Simulation summary

crystal; system; functional; distance between the central Se atom and a coordinating H atom [Å]; Se–N distance [Å]; H–Se–N angle [degrees]
gaseous SeH(NHtBu); name: (tert-butylamido)hydridoselenium; ωB97X-D3(BJ); 1.481; 1.831; 101